Simulation summary

Task: estimate the HSE06 result for a (001)-oriented surface of intermetallic Ba4Sr2Ca3 (No. 12) (9.9 Å thick film) (remark: doubtful: it includes the strain energy of another functional's geometry).
Answer: surface energy γ 0.3 J/m2

Q: What does PBEsol+D3(BJ) give for a neutral P-on-As antisite defect (P(As)) (next to 2 Al and 2 Ga) in Ga2Al2P3As (No. 1) (32-atom supercell, referenced to the pure elements) (remark: doubtful: it includes the strain energy of another functional's geometry)?
A: The energy of formation is -0.2 eV.

Task: estimate the HSE06 result for a (001)-oriented surface of gamma-manganese(IV) oxide (No. 12) (15.0 Å thick film) (remark: not the ground state).
Answer: highest spin magnetic moment among all atomic sites 2.769 μ_B

Q: What does optB86b-vdW give for PbO2 (C2/m)?
A: The density of electronic states g(E) within roughly 0.2 eV on either side of the Fermi level is 0.128 states/eV per atom.

Task: estimate the r2SCAN result for strontium copper oxide (SrCuO2) (No. 65).
Answer: bulk modulus K 124 GPa

Q: What does r2SCAN give for a thin (11-20)-oriented layer of rubidium yttrium scandium sulfide (Rb2YScS4) (t ≈ 8 Å, outermost Rb atoms replaced with Cs)?
A: The ionization energy is 4.4 eV.

Q: What does HSE06 give for Au substituting for Mo in Mo3Se4 (R-3) (1 in 12)?
A: The calculated energy of the lowest unoccupied state relative to the highest occupied state is 0.000 eV.

Q: What does PBEsol give for a (100)-oriented surface of intermetallic CrPd8 (No. 139) (8.2 Å thick film) (remark: not the ground state)?
A: The magnetic moment per atom is 0.3 μB per atom.